Simulation summary

We ran HSE06 hybrid DFT on a (101) film of PtGaSi (about 10 Å thick (on the ordered crystal's own axes), with In for the outermost Ga) and found that its work function φ is 4.6 eV.
We ran HSE06 hybrid DFT on a bismuth substitutional on tellurium in ordered Mg0.25Zn0.75Se0.75Te0.25 (P3m1, #156) (1 out of 4) and found that its computed energy gap between occupied and unoccupied states is 0.000 eV.
When HfAu8 (I4/mmm) is calculated with DFT-LDA, the electronic density of states near the Fermi level (within about 0.4 eV) is 0.477 states/eV per atom.
We ran HSE12s on the CaSrSb (100) surface (I4/mmm, #139) (4.8 Å slab) and found that its electron affinity (EA) is 2.1 eV.